DFT results

Calculations on triclinic CuTiPSe5 in P-1 with r²SCAN+rVV10 shifted to the HSE06 gap yield a calculated energy difference ΔE (absorption onset minus band gap) of 0.06 eV, an optical absorption edge at 10 μm⁻¹ (direct transitions only) of 1.82 eV, a linear absorption coefficient (direct transitions, 589 nm) of 16 per μm and a η_max of an ideal 0.5 μm thick solar cell (direct transitions only) of 21.7 %.